Au3AgLa6 (Amm2) was studied in r2SCAN, where its density of states within about 0.4 eV of the Fermi energy equals 1.024 states/eV per atom, its shear modulus (VRH average) equals 18.11 GPa, its E_Hill equals 47.01 GPa, its energy of mixing ΔE_mix (reference states: La3Au2 and La3Ag2, both in space group I4/mmm) equals -1.654 meV atom⁻¹, its Poisson's ratio (Hill) equals 0.298 and its isotropic aggregate VP equals 2.677 km s⁻¹.
Within PET-OMAD-S (machine-learned potential), the (010) surface of Mg2ZnSi (Amm2) (5.8 Å film) is found to have an E_surf of 0.90 J/m^2.
Within r2SCAN, BiAu2Sr2 (Cmmm) is found to have an atomic volume of 28.4 Å^3/atom.
Ag incorporated on the Zn sublattice (Ag(Zn)) in defect chalcopyrite Ga2ZnSe4 (site fraction 1/5) was studied in HSE06, where its computed widest gap in the density of states around EF equals 2.319 eV and its computed highest occupied to lowest unoccupied eigenvalue gap equals 0.000 eV. As measured, undoped Ga2ZnSe4 (defect chalcopyrite, I-4) has a band gap of 2.2 eV (298 K, approximate).